According to MACE-MPA-0 (machine-learned potential), InAlO3 in R32, No. 155 has a mean atomic volume of 10.8 Å^3/atom.

According to PET-OMat-S (machine-learned potential), ordered Al0.5Ga0.5P in P-4m2, No. 115 has a mean atomic volume of 20.9 Å^3/atom.

At the PBE+D3(BJ) level, ZrSnS4 in P2/m, No. 10 shows a mean atomic volume of 22.1 Å^3/atom.

At the PBEsol level, ordered Cs0.5Rb0.5H in P4/mmm, No. 123 shows a mean atomic volume of 28.6 Å^3/atom.

At the LDA level, AgAlSSe in Cc shows a mean atomic volume of 21.7 Å^3/atom.

According to MACE-MPA-0 (machine-learned potential), CrMnB8 in C2/m, No. 12 has a mean atomic volume of 7.4 Å^3/atom.

According to PBEsol, FeNiB2 in P2_1/m, No. 11 has a mean atomic volume of 7.7 Å^3/atom.

At the PET-OMAD-S (machine-learned potential) level, NaAg2NbTe4 in Fmm2, No. 42 shows a mean atomic volume of 33.4 Å^3/atom.

According to PBEsol, TiVS2 in Pmc21 has a mean atomic volume of 13.8 Å^3/atom.

At the MACE-MPA-0 (machine-learned potential) level, In5P2AsSb2 in R3m, No. 160 shows a mean atomic volume of 30.9 Å^3/atom.

At the r²SCAN level, NiCo2S4 in Fd-3m shows a mean atomic volume of 14.3 Å^3/atom.

At the PBEsol level, In4GaSbAs4 in Imm2, No. 44 shows a mean atomic volume of 28.3 Å^3/atom.